Computed values

According to a mean-field microkinetic model on r2SCAN+rVV10//rev-vdW-DF2 (worse than guessing on published processes), thermal ALD, NiCp(NO)/H2O, Ni on Ni(111) (doses: 10 Pa for 2 s then 100 Pa for 10 s, with 5 s purges) (remark: this model missed its lab check; the model has no sink for the precursor's carbon, so any that stays limits growth; no growth of Ni, with solid NiO favoured; that may be false, as this functional puts deposition too far uphill) has a net Ni growth per cycle (100 °C) of 0.00 atoms/nm². At the RPBE//rev-vdW-DF2 level, OH(ads) on RuAl(110), mixed Al–Ru termination (1.01 nm² cell) (remark: not checked against measurements; the surface itself rearranges) shows a mean formation energy per adsorbate (13.8 per nm², against H2O(g) and H2(g)) of -0.16 eV and a mean formation energy per adsorbate (15.8 per nm², against H2O(g) and H2(g)) of -0.05 eV. According to DFT (PBEsol), Zn0.67Mg0.33O in the NaCl (B1) structure with 4.17% hafnium on the metal sites and compensating metal vacancies on 4.17% of them (stress-free, one quasi-random Zn28Mg16Hf2O48 cell) (remark: the same calculation in r2SCAN+rVV10 missed its lab check) has an energy relative to the wurtzite phase of 12.8 meV per formula unit. At the optB88-vdW//rev-vdW-DF2 level, Mo(PF3)6 adspecies on the Si termination of Mo5Si3(110) (remark: the same calculation in rev-vdW-DF2 missed its lab check) shows an adsorption energy (negative if bound) of -0.69 eV and a formation energy (against Mo(s), HF(g), PH3(g) and H2(g)) of -13.08 eV. According to ωB97X-D3(BJ), an intermediate of the gas-phase silylation Ir(acac)(CO)2 + Si2Cl6 → Ir(SiCl3)(CO)2 + SiCl3OC(CH3)(CHC(CH3)(O)) (singlet, whose only reacting bonds are the old Ir-O and the new Ir-Si, off the path; acac: acetylacetonate) has a Ir-O distance (bond that the reaction breaks) of 2.05 Å, a Ir-O Mayer bond order (bond that the reaction breaks) of 0.83, a Si-Si distance (bond that the reaction breaks) of 3.34 Å, a Si-Si Mayer bond order (bond that the reaction breaks) of 0.09, a Ir-Si distance (bond that the reaction forms) of 2.37 Å and a Ir-Si Mayer bond order (bond that the reaction forms) of 0.82. According to DFT (r2SCAN), an interstitial zinc atom in MgO (in the lowest form on its migration path) (remark: not checked against measurements) has a lowest principal value of the elastic dipole (positive if it expands the crystal) (charge 0) of 26.1 eV, a middle principal value of the elastic dipole (positive if it expands the crystal) (charge 0) of 26.1 eV and a highest principal value of the elastic dipole (positive if it expands the crystal) (charge 0) of 41.7 eV. According to rev-vdW-DF2, the band of the skeletal bend at N bonded to two C and two Rh (mixed with the rock of CH3 bonded to N; symmetric Rh-N stretch of N bonded to two C and two Rh; one mode per cell) at the reacting site after the step SiMe3(NMe2) → SiMe3* + NMe2* on Rh(111) with no preadsorbed species (1.0 nm² cell) (remark: not checked against measurements; the product may have lower forms) has an infrared intensity (per cell, field normal to the surface) of 0.0 km/mol. At the PBEsol ΔSCF on r2SCAN geometries level, a Ti atom (bonded to 6 N at 1.77 to 2.41 Å; bonded to the added N; in the electrode's outer plane) at N on O's site (1.9 Å into the amorphous Al2O3 from the electrode's outer plane) in a stack of TiN(001)/a-Al2O3/TiN(001) stack with 5.2 extra O atoms per nm² (remark: atoms' shifts narrowly missed their lab check; one small model of the interface; the stack has a lower, rebuilt form) shows a core-level Ti 2p3/2 binding energy (from the Fermi level, calibrated to one measured line) of 455.70 eV, a core-level Ti 2p binding-energy shift (relative to the mean line inside the electrode without the defect) of 0.21 eV, an initial-state part of the Ti 2p shift (relative to the mean line inside the electrode without the defect) of -0.44 eV and a final-state (screening) part of the Ti 2p shift (relative to the mean line inside the electrode without the defect) of 0.65 eV. At the PBEsol on HSE06 geometries level, Ca on Y's site next to Ca on Y's site in cubic Y2O3 [Ia-3] (charge -1, spin 1/2, on the Y site with 6 O at a mean 2.28 Å and the Y site with 6 O at a mean 2.28 Å, about C1 symmetry, nucleus: Ca with 6 O at 2.30 to 2.49 Å, part of the defect, 2.49 Å from the atom with the most spin) (remark: this charge is never the stable one) shows a quadrupole coupling eQVzz/h of ⁴³Ca of -3.65 MHz and a net spin on the atom (in its Voronoi cell) of -0.003 electrons. According to hybrid DFT (HSE06), B on Al's site next to interstitial N in wurtzite AlN [P63mc] (charge 0, spin 1/2, about Cs symmetry, nucleus: N with 1 N at 1.36 Å and 3 Al at 1.88 to 1.94 Å, 1.36 Å from the atom with the most spin) has a net p spin on the atom (in its PAW sphere) of 0.156 electrons. According to PBEsol on r2SCAN geometries, an extra Rh atom in densified amorphous SiO2 (Fermi level at mid-gap) (remark: not checked against measurements; the glass is a bond-switching model) has a most stable charge state of 0.00 e. At the r2SCAN ΔSCF on r2SCAN+rVV10 geometries level, a Cl atom (in Cl4Mo; bonded to Mo, and to Pd of the surface; one of 4 alike) of the adsorbed product of the step MoCl5 → MoCl4* + Cl* on bare (111)-oriented palladium surface (coverage 0.95 per nm²) (remark: not checked against measurements; may be in another magnetic state; the product may have lower forms) shows an initial-state part of the Cl 2p3/2 shift (relative to Cl bonded to H in gaseous HCl, after adding the adsorbate-free surface's work function) of 0.36 eV. At the DFT (r2SCAN) level, the V_B–C complex in ZrB2 [P6/mmm] (C next to 3 B) shows a Bader charge of C of -2.03 e and a Bader volume of C of 11.8 Å³. At the rev-vdW-DF2 level, an ordered monolayer of the carboxylic acid C12H22O2 (R-COOH → RCOO* + ½ H2, R = undec-10-enyl) on bare Ag(111) (5.56 molecules per nm², 2 per cell) shows a number of gauche bonds in the tails of 0 per cell, a mean number of bonds to the surface of 2.5 per molecule and a mean bond length from the molecule's O to the surface's Ag of 2.32 Å. According to RPBE at r2SCAN's lattice, a substitutional aluminum impurity at the silicon site adjacent to an interstitial copper atom in alpha-quartz SiO2 [P3221] (charge +1, C1 symmetry) has a mean distance from Al to 2 O neighbours (for the defect's Al) of 1.695 Å. At the r2SCAN+rVV10 level, Ti-substituted Pca2₁ Hf0.5Zr0.5O2, 12.5% of cation sites ((111) film at -2% biaxial strain, one quasi-random Hf14Zr14Ti4O64 cell) shows a volume per cation site of 32.11 Å³, a mean polar displacement of the anions from their fluorite sites of 0.301 Å and a mean in-plane stress (positive if tensile) of -8.2 GPa. According to BEEF-vdW on rev-vdW-DF2 geometries, an ordered monolayer of the thiol C11H22S (R-SH → RS* + H*, R = undec-10-enyl, H* on a surface anion) on bare wurtzite ZnO(10-10) (remark: not checked against measurements; a small difference, which magnifies errors) has a reaction energy per added molecule (on going from 2.98 to 3.98 per nm², negative if favourable) of -2.2 eV and a reaction energy per added molecule (on going from 3.98 to 4.47 per nm², negative if favourable) of -1.9 eV. At the optB88-vdW//rev-vdW-DF2 level, Ru(PhEt)(chd) adsorbed on Ru(10-15) precovered with 1.2 PhEt per nm² (1.69 nm² cell, PhEt: ethylbenzene, chd: 1,3-cyclohexadiene) (remark: the same calculation in rev-vdW-DF2 missed its lab check on clean surfaces; an adsorbate's ring lies on the surface, and has nearly left its metal) shows an adsorption energy (negative if bound) of -5.21 eV. At the transition-state theory on r2SCAN+rVV10 level, the reaction Al-O + H2 → Al-H + H-O of one molecule with one Al-O bond in amorphous Al2SiO5 (at one 1.74 Å bond picked as typical, with the attacked Al bonded to 4 O, and the leaving O to 3 Al at angles of 100° and 129° to the bond) (remark: not checked against measurements; a learned potential made the glass; other bonds change too; may be several orders of magnitude too high; the search is unsure in glasses with a metal; the attacked bond doesn't fully break; a higher saddle may lie on the way; no tunnelling or back reaction) shows a log10 of the rate constant in s⁻¹ (once the molecule is beside the bond, 25 °C) of -11.4 and a log10 of the rate per bond in s⁻¹ (in equilibrium with the gas at 1 bar, 25 °C) of -38.6. At the PBEsol on HSE06 geometries level, a Ge dangling bond (backed by three Ge) (charge -1; 0.2 Å into the Ge from the interface; nearest its centre are Ge at 0.0 Å, Ge at 2.5 Å and Ge at 2.5 Å) in a stack of (001)Ge/HfO2 structure (remark: atoms' shifts narrowly missed their lab check; one small model of the interface; includes a wider rearrangement of the stack) shows an initial-state Hf 4f binding-energy shift caused by the defect (mean over 2 atoms 3.7 Å from the defect's centre) of 0.12 eV, an initial-state O 1s binding-energy shift caused by the defect (one atom 3.7 Å from the defect's centre) of 0.11 eV, an initial-state Ge 2p binding-energy shift caused by the defect (mean over 2 atoms 4.0 Å from the defect's centre, the lower in value of 2 sorts there) of -0.23 eV, an initial-state Ge 2p binding-energy shift caused by the defect (one atom 4.0 Å from the defect's centre, the higher in value of 2 sorts there) of -0.16 eV, an initial-state Ge 2p binding-energy shift caused by the defect (one atom 4.1 Å from the defect's centre) of -0.14 eV and an initial-state Ge 2p binding-energy shift caused by the defect (mean over 2 atoms 4.2 Å from the defect's centre) of -0.25 eV. At the RPBE on rescaled rev-vdW-DF2 geometries level, N migration toward the Al/Rh-terminated (110) face of RhAl from just beneath it (1.3 N atoms/nm², from its most stable site up to 2.15 Å deep to that on the surface) (remark: not checked against measurements) shows an overall barrier (without zero-point energy) of 0.18 eV. According to binary-encounter-Bethe (BEB) theory on G0W0 levels//ωB97X-D3(BJ), gaseous MnCp(CO)(SMe2) (name: carbonyl(cyclopentadienyl)(dimethyl sulfide)manganese) (remark: not checked against measurements) has an electron-impact ionization rate coefficient (Maxwellian electrons, kT = 2 eV) of 1.9e-15 m³/s, an electron-impact ionization rate coefficient (Maxwellian electrons, kT = 3 eV) of 1e-14 m³/s, an electron-impact ionization rate coefficient (Maxwellian electrons, kT = 5 eV) of 5e-14 m³/s and an electron-impact ionization rate coefficient (Maxwellian electrons, kT = 10 eV) of 2.3e-13 m³/s. According to r2SCAN+rVV10, the reaction BH3(g) + Cl* → BH2* + HCl(g) (exchange with a surface group; the two bonds swap partners) at a surface Ge atom next to Ge on Cl/Si(001)-(2×1) (2.36 nm² cell) (remark: not checked against measurements) has a reaction energy (from the separated reactants to the separated products) of 0.42 eV. According to DFT (PBEsol), Co [Fm-3m] (in tension along [100], other stresses relaxed) (remark: past the first instability in PBEsol) has a stiffness of the softest long-wavelength acoustic wave (at 15% tensile strain) of -8.3 GPa, a stiffness of the softest long-wavelength acoustic wave (at 17.5% tensile strain) of -19.4 GPa and a stiffness of the softest long-wavelength acoustic wave (at 27.5% tensile strain) of -50.4 GPa. According to hybrid DFT (HSE06), a substitutional calcium impurity at the tin site in rutile SnO2 [P42/mnm] (net spin 2 μB at charge +2 and 3 μB at charge +1, in a metastable form at charge +2) (remark: may be a broken-symmetry spin state; the spin is unsure; one charge would lose its carrier to a band; the carrier's state changes on the way, so the curve is extrapolated; the carrier changes its orbital on the way; from an extrapolated curve; such barriers missed their lab check, and real ones can be far lower) has a classical capture barrier from the configuration-coordinate curves (electron capture at charge +2) of 0.59 eV and a Marcus capture barrier (electron capture at charge +2) of 0.77 eV. At the HSE06 on r2SCAN+rVV10 geometries level, zinc blende Al0.67Sc0.33N with Zn on 2.08% of the cation sites and Hf on 2.08% of the cation sites (stress-free, one quasi-random Al30Sc16HfZnN48 cell) (remark: not checked against measurements) shows an energy relative to the wurtzite phase of 117.5 meV per formula unit. At the hybrid DFT (HSE06) level, an interstitial hydrogen atom adjacent to an interstitial hydrogen atom in β-Si3N4 [P63/m] (net spin 1 μB at charge -1 and 0 μB at charge -2, in a metastable form at charge -1) (remark: one charge is never the lowest (negative U); the pair isn't bound at some charges; such values missed their lab check) shows a relaxation energy (charge -1, from the geometry of charge -2) of 0.96 eV, a Huang Rhys factor (charge -1, from the geometry of charge -2) of 13, an effective phonon energy (charge -1, along the -1/-2 configuration coordinate) of 64 meV, a relaxation energy (charge -2, from the geometry of charge -1) of 1.62 eV, a Huang Rhys factor (charge -2, from the geometry of charge -1) of 19 and an effective phonon energy (charge -2, along the -1/-2 configuration coordinate) of 82 meV. At the hybrid DFT (HSE06) level, an Al vacancy near the interface of SiO2 on the polar faces of Al0.25Ga0.75N (3.9 Å into the Al0.25Ga0.75N from interface 2, the N face, (000-1), of Al0.25Ga0.75N against SiO2, at a site bonded to 4 N) (remark: one site in one model; the defect moves or rebonds away from this site; not converged with the cell's size; a broken-symmetry spin state; this method missed its lab check) shows an effective correlation energy U (charge +2) of -0.06 eV and an effective correlation energy U (charge +1) of -0.41 eV. At the rev-vdW-DF2 level, free-standing 2H-WS2 monolayer with Se replacing one S atom and a neighbouring S atom missing from the same plane (remark: such values missed their lab check) shows a transition level above valence band (0/-1) of 1.74 eV, a transition level below conduction band (0/-1) of 0.12 eV and a transition level relative to the vacuum level (0/-1) of -4.19 eV. According to DD-PBE0 on HSE06 geometries, a substitutional barium impurity at the hafnium site adjacent to a substitutional sulfur impurity at the oxygen site in monoclinic HfO2 [P21/c] (charge +1, spin 1/2, on the O site with 3 Hf at a mean 2.08 Å, about C1 symmetry, nucleus: Hf with 6 O at 2.02 to 2.22 Å and 1 S at 2.48 Å, 2.48 Å from the atom with the most spin) (remark: this charge is never the stable one) has a net spin on the atom (in its Voronoi cell) of 0.003 electrons. According to r2SCAN+rVV10, one Kr atom in amorphous Sc2O3 (at one cell's lowest site, centred 0.98 Å from the nearest atom of the undisturbed glass, closest contact Kr to O 2.66 Å, at rest) (remark: a learned potential made the glass; bonds of the glass change) has a harmonic wavenumber of the guest with the glass held still (highest mode) of 170 cm-1, a harmonic wavenumber of the guest with the glass held still (2nd highest mode) of 140 cm-1 and a harmonic wavenumber of the guest with the glass held still (3rd highest mode) of 110 cm-1. At the r2SCAN+rVV10 level, the reaction GaCl3(g) + H* → GaCl2* + HCl(g) (exchange with a surface group; the molecule's Cl atom bonds to the surface group's H atom, and the rest of the molecule stays on the surface) at a surface P atom on GaP(001)-(2×2):H (one H on each dimer, 1.18 nm² cell) shows a zero-point correction to the adsorption energy before reaction of 0.02 eV and a zero-point correction to the reaction energy (from the separated reactants to the separated products) of -0.07 eV.